1. GaSc3Y2N6 (100) in C2/m, film 20.6 angstroms in thickness: rVV10 valence band maximum below the vacuum level 3.32 eV
2. ZrHfO in P2/m: r²SCAN+rVV10 volume 15.4 Å3/atom
3. CuCo3, thin (11-20)-oriented layer, ~7 Å thick ({110} of the parent cubic lattice), outermost Cu replaced by Ag: r2SCAN workfunction 4.41 eV
4. InZn2AgSr (100) in Imm2, film 4.3 angstroms in thickness: HSE06 DOS within ~0.2 eV of EF 0.559 states/eV per atom
5. Al4CuRu, thin (100)-oriented layer, approx. thickness 12 Å, Ga instead of the outermost Al: HSE06 calculated band gap Eg 0.00 eV
6. BiPdMg2 in P4/mmm, silver at the magnesium position (Ag_{Mg}), 1 of 16 replaced: r2SCAN unit-cell parameter a 3.302 Å, lattice constant c 7.683 Å, mean dopant–neighbour distance over the 5 closest atoms 2.862 Å, atomic volume change ΔΩ/Ω0 -0.582 %
7. La4P3F in Cmmm, oxygen at the phosphorus position (O_{P}) (site 1 of 2), 1 of 12 replaced: r2SCAN DOS within ~0.4 eV of EF 0.426 states/eV per atom
8. GaIn2AgSc4 (10-10) in R-3m, film 7.0 angstroms in thickness: r2SCAN workfunction 3.65 eV
9. CaSnAs2O8 in C2/m: HSE06 calculated width of the largest electronic gap close to EF 4.359 eV, calculated HOMO-LUMO energy gap ΔEHL 4.359 eV
10. Sn4AgSe5 (110) in I4/m, film 19.6 angstroms in thickness: HSE06 calculated band gap Eg 0.00 eV
11. Sn2RhNiLa in P4/nmm: PBEsol elastic stiffness constant C33 154.7 GPa, elastic stiffness constant C44 50.06 GPa, Poisson's ratio νH in the Hill approximation 0.321, aggregate compressional wave velocity VP 4.481 km/s, transverse acoustic velocity vT in polycrystalline form 2.300 km/s, ΘD (elastic) 281.0 K
12. Co8Nb3Ta5 in Cm: r2SCAN DOS within ~0.4 eV of EF 0.612 states/eV per atom, ΔE_mix vs. Cmcm TaCo and Cmcm NbCo 0.555 meV/atom
13. Ni3Co3FeMn in C2/m: PBEsol average nearest-neighbor distance around Ni (CN = 12) 2.464 Å
14. NiAs-type scandium monotelluride, indium at the scandium position (In_{Sc}), 1 of 18 replaced: r2SCAN DOS within ~0.4 eV of EF 0.722 states/eV per atom
15. copper zinc tin sulphide in P-42c, germanium at the tin position (Ge_{Sn}), 1 of 4 replaced: r2SCAN substitution energy E_sub 0.15 eV
16. SrCa2Au in P4/mmm, Li substituting for Au, 1 in 8: r²SCAN+rVV10+SOC DOS within ~0.4 eV of EF 0.857 states/eV per atom